Calculated properties

Al6Te2Se3S (P3m1), -1% biaxial strain in the (0001) plane
functional: rev-vdW-DF2
hole effective mass m_h* harmonically averaged over directions: 0.331 m0
ΔE vs. the undeformed cell: 1.799 meV/atom
mean in-plane stress σ_∥ (positive = tensile): -1.061 GPa

Cd₂AsN₃ (Cmc2₁, No. 36)
functional: LDA
remark: doubtful
hole effective mass m_h* harmonically averaged over directions: 1.014 m0

Cs2AuH5 (I4mm), -1% biaxial strain in the (001) plane
functional: optB88-vdW
hole effective mass m_h* harmonically averaged over directions: 1.126 m0
ΔE vs. the undeformed cell: 0.279 meV/atom
mean in-plane stress σ_∥ (positive = tensile): -0.212 GPa

HgTl₂PbBr₄ (C2/m, No. 12)
functional: WC
hole effective mass m_h* harmonically averaged over directions: 0.482 m0

Rb₂PtC₆N₆ (P-31m, No. 162)
functional: PBEsol
hole effective mass m_h* harmonically averaged over directions: 4.716 m0
G_VRH: 4.96 GPa
Young's modulus (Voigt–Reuss–Hill average): 13.40 GPa
stiffness matrix element C11: 19.82 GPa
stiffness matrix element C12: 12.01 GPa

Pb2GeS3 (Amm2)
functional: r²SCAN
remark: doubtful
hole effective mass m_h* harmonically averaged over directions: 0.358 m0

anhydrous magnesium chloride (MgCl₂), sheet
functional: GLLB-SC
hole effective mass m_h* harmonically averaged over directions: 1.117 m0

CuGeF₄ (C2/c, No. 15), fixed MnGeF₄ cell
functional: HSE06
remark: doubtful
hole effective mass m_h* harmonically averaged over directions: 3.308 m0

Mg₃Cd₃Se₄Te₂ (P3m1, No. 156)
functional: EV93
hole effective mass m_h* harmonically averaged over directions: 0.409 m0

SrCaFeN₂ (C2/m, No. 12), [100] axis strained by -2.25%, remaining dimensions unchanged
functional: PBEsol
hole effective mass m_h* harmonically averaged over directions: 0.870 m0
maximum local spin moment: 2.056 μB
ΔE vs. the undeformed cell: 2.331 meV/atom
stress along the uniaxial loading direction (positive for tension): -1.839 GPa

carbonyl sulphide (COS) (R3m, No. 160), biaxial ε_∥ = -1%, (10-10) plane
functional: HSE06+D3
remark: doubtful
hole effective mass m_h* harmonically averaged over directions: 4.074 m0

KLiZn3O4 (Cm), +1.5% biaxial strain in the (001) plane
functional: LDA
hole effective mass m_h* harmonically averaged over directions: 1.110 m0

As2TeO6 (Cmce)
functional: r²SCAN
hole effective mass m_h* harmonically averaged over directions: 2.464 m0
median optical transition energy: 8.147 eV

CsLaPbF₆ (P321, No. 150), P3 site ordering, fraction of unlike pairs = 40%
functional: TASK
remark: doubtful
hole effective mass m_h* harmonically averaged over directions: 4.103 m0

Mo₃WTe₈ (Imm2, No. 44), uniaxial strain ε = -1.6% along [100]
functional: rev-vdW-DF2
remark: doubtful
hole effective mass m_h* harmonically averaged over directions: 0.657 m0

InAl3P3Sb (Pmm2)
functional: MS2
remark: doubtful
hole effective mass m_h* harmonically averaged over directions: 0.309 m0

Cs₂InCl₅ (P4/mmm, No. 123), uniaxial strain ε = -0.5% along [100]
functional: LDA
remark: doubtful
hole effective mass m_h* harmonically averaged over directions: 1.781 m0

BeAs2 (C2/c), +1.6% biaxial strain in the (001) plane, other dimensions held
functional: LAK
hole effective mass m_h* harmonically averaged over directions: 0.221 m0

C14H12F12I2N2 (P-1)
functional: SCAN+rVV10
remark: doubtful
hole effective mass m_h* harmonically averaged over directions: 6.140 m0

HfO₃ (Cmcm, No. 63)
functional: r²SCAN
remark: doubtful
hole effective mass m_h* harmonically averaged over directions: 3.353 m0

GeBi₂Te₄ (R-3m, No. 166), ε_biax = +2% in the (10-10) plane, all other strains zero
functional: r2SCAN+rVV10
hole effective mass m_h* harmonically averaged over directions: 0.316 m0
ΔE vs. the undeformed cell: 5.560 meV/atom
mean in-plane stress σ_∥ (positive = tensile): 1.262 GPa

BiCrBr₆ (C2, No. 5)
functional: r2SCAN+rVV10
hole effective mass m_h* harmonically averaged over directions: 2.426 m0
maximum local spin moment: 2.944 μB

Ba₂SrHgO₄ (P2/m, No. 10)
functional: SCAN+rVV10
remark: doubtful
hole effective mass m_h* harmonically averaged over directions: 0.957 m0

AgAlSnS4 (C2), on the lattice of AgAlGeS4
functional: PBEsol
hole effective mass m_h* harmonically averaged over directions: 1.507 m0